Nb4 Ni1 Zr4 (I4/mmm, tetragonal) / PET-OMat-S (machine-learned potential) / bulk modulus K 117 GPa
In1 N4 Sc1 Y2 (Pmm2, orthorhombic), cadmium-on-indium substitution, on 1 of 4 sublattice sites / HSE06 / calculated HOMO-LUMO gap 0.000 eV